[PBEsol] Sb2S3, two-dimensional (2D) nanosheet: ionization energy = 5.4 eV